Q: What does PET-OMAD-S (machine-learned potential) give for PdPt<sub>5</sub>B<sub>4</sub> (palladium platinum boride) (C2)?
A: The E<sub>form</sub> is -0.23 eV atom⁻¹.

Task: estimate the BEEF-vdW result for intermetallic CoNiCu<sub>2</sub> (C2/m) (remark: doubtful: it includes the strain energy of another functional's geometry).
Answer: E<sub>form</sub> 0.14 eV atom⁻¹

Task: estimate the MACE-MPA-0 (machine-learned potential) result for SnGe2 (Imma).
Answer: E<sub>form</sub> 0.05 eV atom⁻¹

Task: estimate the PBEsol result for YAu2Ga2 (P4/nmm).
Answer: E<sub>form</sub> -0.65 eV atom⁻¹

Task: estimate the r2SCAN result for Ti4Ir4Si3Ge (Pm).
Answer: E<sub>form</sub> -1.00 eV atom⁻¹

Task: estimate the r2SCAN+SOC result for intermetallic TaAuAg (P4/nmm) (remark: doubtful: it includes the strain energy of another functional's geometry).
Answer: E<sub>form</sub> -0.11 eV atom⁻¹

Q: What does HSE06 give for Cs₂RbK₂LiBi₂ (R3m)?
A: The E<sub>form</sub> is -0.45 eV atom⁻¹.

Task: estimate the r2SCAN+D3(BJ) result for ZrNi2Te3 (P21/m).
Answer: E<sub>form</sub> -0.60 eV atom⁻¹